Compound & Space group & Case & Theory & Result \\
\hline
CsHf₂Ir₈Sb₂ & No. 123 & - & r2SCAN & energy of formation -0.64 eV per atom \\
half-Heusler TaCoSn & - & - & PBEsol & net moment 0.00 μB per atom \\
CsPtGa₄Sn₂ & No. 123 & (001) face & r2SCAN+rVV10 & surface energy 0.33 J/m² \\
CaRhGe3 & Pm-3n & (211) surface & r2SCAN & surface energy 1.01 J/m² \\